DFT results

formula; space group; case; theory; remark; result; expt.
Rb3NaMg4F12; Im-3m; -; vdW-DF-cx; doubtful: it includes the strain energy of another functional's geometry; formation energy -3.47 eV atom⁻¹; -
trigonal WSSe; P3̄m1; nanosheet, 1 layer thick; PET-OMat-S+D3(BJ) (machine-learned potential); -; cleavage energy 0.55 J/m²; -
monoclinic AlGaInP₃; Cm; -; GGA-PBEsol; doubtful: it includes the strain energy of another functional's geometry; energy of mixing ΔE_mix (reference states: Ga₂AlP₃ and In₂AlP₃, both in space group Imm2) 5.826 meV/atom; -
tetragonal AgTi₂; I4/mmm; (001) surface, 12.1 Å thick film; WC; -; calculated band gap Eg 0.00 eV; -
monoclinic PdLi₃Pt₆; Pm; -; optB88-vdW; doubtful: it includes the strain energy of another functional's geometry; energy of mixing ΔE_mix (reference states: Pt₃Pd₂ and Pt₃Li₂, both in space group R3̄m) -11.49 meV/atom; -
Hf3Zr2C5; Immm; -; SevenNet-l3i5 (machine-learned potential); -; lowest optical phonon frequency at Γ (imaginary shown as negative) 96.82 cm⁻¹; -
sphalerite-type cadmium selenide; -; (110) surface, 8.6 Å thick film; GGA-PBEsol; -; CBM depth below vacuum 4.35 eV; CdSe (P63mc): electron affinity 4.95 eV (approximate value)
SnO₂ (tin dioxide); -; nanosheet; r²SCAN; -; ionisation energy 8.77 eV; -
hexagonal HCdOCl; P6₃mc; (112̄0) surface, 5.5 Å thick film; HSE06@PBE; -; CBM depth below vacuum 4.07 eV; -
t-zirconia; -; -; GGA-PBEsol; doubtful; directional harmonic mean hole mass ⟨1/mh*⟩⁻¹ 1.494 m₀; -
rhombohedral ordered Ge₀.₁Si₀.₉; R3m; neutral Si vacancy defect (site 6 of 9), 40-atom supercell; GGA-PBEsol; -; "average outward breathing displacement of the defect's nearest neighbours -0.348 angstrom; maximum atomic displacement in the host lattice 0.742 angstrom"; -
orthorhombic PbSi₂Ge₃; Imm2; (010) surface, 6.1 Å thick film; SevenNet-0 (machine-learned potential); -; γ_surf 0.68 J/m²; -
tetragonal Mo₅Ti; P4/mmm; -; DFT-LDA; doubtful: it includes the strain energy of another functional's geometry; formation energy -0.08 eV atom⁻¹; -
orthorhombic ordered In₀.₈Ga₀.₂P₀.₄As₀.₆; Imm2; (100) surface, 6.4 Å thick film; PBE+D3; -; ionisation energy 5.00 eV; -
monoclinic zinc tungstate; -; (001) surface, 10.0 Å thick film; GGA-PBE; -; CBM depth below vacuum 4.41 eV; -
SnZnI₄Br₂; -; nanosheet; HSE06@PBE; -; ionisation energy 6.94 eV; -
monoclinic Ge₂SiC; Cm; -; r²SCAN; doubtful; DOS within ~0.2 eV of EF 0.319 states/eV per atom; -
Co₃Fe; -; thin film exposing the (001) face, thickness ≈ 8 Å, indexed as {111} in the underlying cubic cell, Al substituted for the outermost Fe; GGA-PBE; -; "DOS within ~0.2 eV of EF 1.142 states/eV per atom; spin polarization near the Fermi level -57.59 %; maximum local spin moment 1.621 μB"; -
PdMnGe; -; thin film exposing the (101̄0) face, approx. thickness 10 Å, Pt instead of the outermost Pd; r²SCAN; -; electron work function 4.69 eV; -
trigonal MoTaS₂Se₂; P3m1; -; rev-vdW-DF2; -; DOS within ~0.4 eV of EF 0.355 states/eV per atom; -
tetragonal BiCuOTe; P4/nmm; -; PBE+rVV10L; doubtful; DOS within ~0.2 eV of EF 0.077 states/eV per atom; -
rhombohedral Sc₂O₃ (scandium oxide); R3̄c; (0001) surface, 7.1 Å thick film; GGA-PBE; doubtful: it includes the strain energy of another functional's geometry; γ_surf 1.29 J/m²; -
monoclinic WNbSi₄; C2/m; -; PET-OMAD-S (machine-learned potential); without LO-TO splitting; highest Γ-point phonon frequency 381 cm⁻¹; -
brookite (titanium dioxide); -; (010) surface, 13.9 Å thick film; r²SCAN; -; CBM depth below vacuum 5.38 eV; TiO2 (phase not stated): electron affinity 4 eV
HfTi3O8; I-42m; -; optB88-vdW; -; calculated band gap Eg 2.47 eV; -
monoclinic MoTaSe₄; Cm; nanosheet, 1 layer thick; optB88-vdW; -; DOS within ~0.2 eV of EF 0.605 states/eV per atom; -
β-manganese pyrovanadate; -; -; PBE+U; -; net magnetic moment μ 0.91 μB/atom; -
beta-hafnium nitride iodide; -; nanosheet, 3L; GGA-PBE; -; CBM depth below vacuum 3.90 eV; -
monoclinic SnTiHf₂S₈; Cm; nanosheet, 2L; r²SCAN; doubtful; CBM depth below vacuum 5.83 eV; -
orthorhombic ordered In₀.₂Ga₀.₂Al₀.₆As; Imm2; (100) surface, 6.1 Å thick film; PET-OMAD-S (machine-learned potential); -; γ_surf 0.72 J/m²; -
LaSbOSe2; P4/nmm; -; MACE-MPA-0 (machine-learned potential); -; formation energy -1.76 eV atom⁻¹; -
TaNbC2; P4/mmm; -; GGA-PBEsol; -; formation energy -0.67 eV atom⁻¹; -